Simulation summary

gaseous TiCl(OMe)2, name: chlorodimethoxotitanium by CCSD(T)//ωB97X-D3(BJ) (remark: not checked against measurements; a large triples correction) → vertical ionization energy 7.53 eV
gas-phase dissociation SiH3(OiPr)⁺ → SiH3 + OiPr⁺ (rearranged) by ωB97M-V//ωB97X-D3(BJ) (remark: not checked against measurements) → D(0 K) 0.64 eV
gas-phase reaction e + AuS → S⁺ + Au + 2e by B2GP-PLYP-D3(BJ)//ωB97X-D3(BJ) (remark: not checked against measurements; includes a large, rough spin-orbit shift) → minimum energy thermochemically required for the reaction at 0 K 12.91 eV
Al on the Hf sublattice paired with a missing O atom at the 180° ferroelectric domain wall on (100) in polar orthorhombic (Pca2₁) Hf0.5Zr0.5O2, with the tetragonal pattern reversed and the polar layers in register, cations ordered in planes that alternate along c, charge +1, defect at (0, 0, 0) and (-0.25, -0.25, 0.25) of the non-polar parent's cell, 3-fold O site, one defect per 51 Å² of wall, wall moving with oxygen crossing the cation plane by PBEsol on r2SCAN+rVV10 geometries (remark: not checked against measurements; the wall slides freely from some places; a well on the path isn't counted; uncorrected for its images' field, which can attract the wall) → highest overall energy barrier for domain-wall motion past the defect in the easier direction 0.933 eV, overall energy barrier for the domain wall to pass the defect, harder direction 1.029 eV
amorphous SiO2 with 4.1 OH per nm², tricarbonyl(2,3-dimethylbutadiene)ruthenium adsorbed on a full inhibitor layer of bis(dimethylamino)dimethylsilane (bound by SiMe2(NMe2)2 + H* → SiC4H12N* + C2H7N; 2.1 per nm²), 1.45 nm² cell by transition-state theory on HSE06-D3(BJ)//r2SCAN+rVV10 (remark: not checked against measurements; one patch of a glass that a learned potential made; the slab has a lower form; with estimated vibrations) → molecular desorption activation energy from the local Arrhenius slope at 250 °C 0.65 eV, log10 of the molecular desorption rate constant in s⁻¹ at 150 °C 10.6, log10 of the molecular desorption rate constant in s⁻¹ at 250 °C 12.1
CH2/W(110) adsorption system by rev-vdW-DF2 (remark: this method missed its lab check) → ΔE_form (ref. CH4(g) and H2(g)) 0.04 eV
(10-10) surface of AlN with one NH2 group bonded to each outermost aluminum and one hydrogen atom to each outermost nitrogen, loss peak (mostly the scissor of NH2 bonded to Al) in the infrared difference spectrum (after less before, reacting groups only, field normal to the surface, 20 cm-1 line width) of the step N-H* + Hf(NEtMe)4 → N-Hf(NEtMe)3* + HNEtMe, computational cell 0.9 nm² in area by r2SCAN+rVV10 (remark: not checked against measurements; noisy force constants; the product may have lower forms) → per-cell reduction in infrared intensity IIR, from peak height as a single-line equivalent 47 km/mol
an N dangling bond (backed by two Si) near the interface of nitrided SiO2 on Si(110), 0.3 Å into the amorphous SiO2 from interface 2, total charge +1, reaction: N-H → bare N + H in a nearby bond by HSE06 + transition-state theory with a kT/h prefactor (remark: one path at one site in one model; a carrier stays in the bands, so the reacting atoms have another charge; not checked against measurements) → log10 of the ZPE-corrected forward rate constant in s⁻¹ at 125 °C -25.7, log10 of the ZPE-corrected forward rate constant in s⁻¹ at 400 °C -9.7, decadic logarithm of the ZPVE-corrected rate constant of the reverse reaction in s⁻¹ at 125 °C 1.1, decadic logarithm of the ZPVE-corrected rate constant of the reverse reaction in s⁻¹ at 400 °C 6.2
dissociation of adsorbed C2 into 2 C adatoms on Al-terminated Al3Ti(110) by rev-vdW-DF2 (remark: not checked against measurements) → reaction energy at infinite separation of the adsorbed species 0.69 eV
silicon carbide [#216], 1/6[11-2](111) slip, glide set, free-hole concentration of 10×10²⁰ cm⁻³ by r2SCAN meta-GGA → modulus of the Burgers vector for this slip 1.778 Å
β-Si3N4 [P63/m], Al on Si's site, in its lowest form at each charge by DD-r2SCAN (remark: not checked against measurements) → lowest principal value of the defect elastic dipole, q = -1, Fermi energy at the valence-band maximum (expansion positive) 5.7 eV, middle eigenvalue of the elastic dipole tensor, charge state -1, EF at the valence band maximum (positive for lattice expansion) 8.3 eV, largest principal value of the elastic dipole tensor in charge state -1 with the Fermi level at the VBM (positive for lattice expansion) 9.6 eV
Σ13 (510)[001] symmetric tilt grain boundary in CsCl-type RuAl by LDA + Landauer transport (remark: the same calculation in r2SCAN missed its lab check on pure metals' clean boundaries; its magnetic state is unsure) → RA product 0.606 fΩ m², mean electron reflectance 43.8 %, area-normalized Landauer conductance 0.7233 ×10¹⁵ S/m²
nonpolar orthorhombic Pbcn polymorph of HfO2 at an Ba cation fraction of 3.12% and a compensating O-vacancy site fraction of 1.56%, epitaxially strained to the (001) plane of the polar phase at -3% biaxial strain, in its own lowest-energy orientation, single Hf31BaO63 SQS by r2SCAN+rVV10 (remark: not checked against measurements) → total energy relative to the ferroelectric orthorhombic (Pca2_1) film 9.4 meV per formula unit
fcc Al Σ5 (310)[001] symmetric tilt grain boundary with Si segregant, replacing Al, 3.96 solute atoms per nm² by LAK + Landauer transport (remark: the same calculation in r2SCAN missed its lab check on pure metals' clean boundaries; may not be converged) → solute-induced increase in specific grain boundary resistance 0.029 fΩ m², RA product 0.379 fΩ m², mean electron reflectance 34.8 %, area-normalized Landauer conductance 0.9192 ×10¹⁵ S/m²
gas-phase DEA reaction VBr2 + e⁻ → VBr⁻ + Br by B2GP-PLYP-D3(BJ)//ωB97X-D3(BJ) (remark: not checked against measurements; a ground state's spin is unsure) → minimum energy thermochemically required for the reaction at 0 K 2.96 eV
layer of Si adatoms on the Ni-terminated (100) face of delta-phase Ni2Si (axes b < a < c), slab area 1.05 × 10⁻¹⁴ cm² per cell by rev-vdW-DF2 → work function at a coverage of 15.3 per nm² 4.84 eV, average net Bader charge on each adsorbate at 15.3 nm^-2 0.14 e